Calculated properties

trirutile-type NiTa$_2$O$_6$, substitutional germanium on the nickel site (Ge$_{Ni}$), 1 in 4
functional: HSE06
remark: doubtful
computed largest spacing between adjacent energy levels near the Fermi level: 1.728 eV

MnNi$_5$AlGa (space group Fmm2)
functional: PBEsol+DMFT
computed E$_{gap}$: 0.00 eV

Ca3Zn2Ge4 (space group C2/m), (010) surface, 8.4 Å film
functional: r2SCAN
nearest-neighbor distance averaged over all atoms: 2.663 Å
slab thickness d between the centres of the outermost atoms: 6.688 Å
separation of the closest pair of atoms: 2.459 Å

(001)-oriented IrBiTe surface (space group P2$_1$3), 6.5 Å film
functional: HSE06
computed smallest valence-to-conduction band gap at the same k-point: 0.762 eV